Calculated properties

## tetragonal As1 Ge1 Hf4 (P4/mcc, #124)
r2SCAN results
colour CIELAB (L*): 76
colour CIELAB (a*): -1
colour CIELAB (b*): 5
colour CIELAB (C*): 5

## tetragonal Co1 Ni3 (I4/mmm, #139)
r2SCAN results
colour CIELAB (L*): 85
colour CIELAB (a*): 1
colour CIELAB (b*): -1
colour CIELAB (C*): 1

## CaAu4In2Al (R-3m)
r2SCAN results
colour CIELAB (L*): 88
colour CIELAB (a*): 1
colour CIELAB (b*): -1
colour CIELAB (C*): 2

## tetragonal Al1 Nb1 Pd1 Pt1 (P4mm, #99)
r2SCAN results
colour CIELAB (L*): 76
colour CIELAB (a*): 3
colour CIELAB (b*): 7
colour CIELAB (C*): 8

## Y5Sb4Se (Immm)
r2SCAN+rVV10 results
colour CIELAB (L*): 68
colour CIELAB (a*): -1
colour CIELAB (b*): 0.00
colour CIELAB (C*): 1

## KZn2Ge2 (I4/mmm)
r2SCAN results
colour CIELAB (L*): 75
colour CIELAB (a*): -4
colour CIELAB (b*): -4
colour CIELAB (C*): 6

## tetragonal Au1 Br6 Cs2 Pd1 (I4/mmm, #139)
r2SCAN+rVV10 results
colour CIELAB (L*): 59
colour CIELAB (a*): 6
colour CIELAB (b*): 27
colour CIELAB (C*): 27

## hexagonal Al1 Au1 Mg1 (P-62m, #189)
r2SCAN results
colour CIELAB (L*): 90
colour CIELAB (a*): 0.00
colour CIELAB (b*): 10
colour CIELAB (C*): 10

## rhombohedral Au4 Ge1 P10 (R3m, #160)
r2SCAN results
colour CIELAB (L*): 71
colour CIELAB (a*): 0.00
colour CIELAB (b*): 1
colour CIELAB (C*): 1

## tetragonal Mn1 Mo1 V4 (P4/mmm, #123)
r2SCAN results
colour CIELAB (L*): 81
colour CIELAB (a*): 0.00
colour CIELAB (b*): 4
colour CIELAB (C*): 4

## tetragonal Ga1 N1 Ti3 (P4/mbm, #127)
r2SCAN results
colour CIELAB (L*): 77
colour CIELAB (a*): 2
colour CIELAB (b*): 4
colour CIELAB (C*): 4

## tetragonal Ni1 Rh2 Sn1 (I4/mmm, #139)
r2SCAN results
colour CIELAB (L*): 82
colour CIELAB (a*): 0.00
colour CIELAB (b*): 5
colour CIELAB (C*): 5

## orthorhombic Al3 Ca3 Ga8 (Immm, #71)
r2SCAN results
colour CIELAB (L*): 84
colour CIELAB (a*): 0.00
colour CIELAB (b*): -2
colour CIELAB (C*): 2

## K3Tl2O4 (C2/c)
r2SCAN results
colour CIELAB (L*): 38
colour CIELAB (a*): 1
colour CIELAB (b*): -10
colour CIELAB (C*): 10

## orthorhombic In1 La1 Pd1 (Pnma, #62)
r2SCAN results
colour CIELAB (L*): 78
colour CIELAB (a*): 1
colour CIELAB (b*): 4
colour CIELAB (C*): 4

## orthorhombic Rh3 Ru5 (Pmm2, #25)
r2SCAN results
colour CIELAB (L*): 88
colour CIELAB (a*): -1
colour CIELAB (b*): 0.00
colour CIELAB (C*): 1

## Mg4NiBi (C2/c)
r2SCAN results
colour CIELAB (L*): 80
colour CIELAB (a*): 0.00
colour CIELAB (b*): -1
colour CIELAB (C*): 1

## cubic Fe1 Rh1 Ru1 Sn1 (F-43m, #216)
r2SCAN results
colour CIELAB (L*): 79
colour CIELAB (a*): -2
colour CIELAB (b*): 0.00
colour CIELAB (C*): 2

## LaPtCu (P-6m2)
r2SCAN results
colour CIELAB (L*): 76
colour CIELAB (a*): -3
colour CIELAB (b*): -1
colour CIELAB (C*): 3

## tetragonal Ag1 Cu2 Sc2 (P4/mbm, #127)
r2SCAN results
colour CIELAB (L*): 73
colour CIELAB (a*): 8
colour CIELAB (b*): -4
colour CIELAB (C*): 9

## tetragonal O5 Sc4 (I4/m, #87)
r2SCAN results
colour CIELAB (L*): 78
colour CIELAB (a*): -4
colour CIELAB (b*): 61
colour CIELAB (C*): 61

## Mg5PdGa4 (P4/mmm)
r2SCAN results
colour CIELAB (L*): 93
colour CIELAB (a*): 0.00
colour CIELAB (b*): 16
colour CIELAB (C*): 16

## tetragonal Cu1 Ir2 Rh3 (P4/mmm, #123)
r2SCAN results
colour CIELAB (L*): 91
colour CIELAB (a*): -1
colour CIELAB (b*): 3
colour CIELAB (C*): 4

## orthorhombic C1 S1 Ti3 (Cmcm, #63)
r2SCAN results
colour CIELAB (L*): 78
colour CIELAB (a*): 0.00
colour CIELAB (b*): 7
colour CIELAB (C*): 7